Calculated properties

Formula	System	Functional	Remark	Saddle-point energy relative to the neutral dangling bond and H2S at infinite separation [eV]
threefold-coordinated Ga atom with one dangling bond and three N neighbours, near the interface between SiO2 and the polar faces of GaN	0.7 Å into the GaN from interface 1, the Ga face, (0001), of GaN against SiO2, total charge 0, reaction: among the atoms of Ga• + H2S, a step that breaks Ga-O, Ga-O and S-H and forms Ga-H and Ga-S	HISS	one path at one site in one model; a more direct path may be much lower; the top is that of the reactants' approach, before the bond breaks; more than one step, with one saddle converged; not checked against measurements	1.42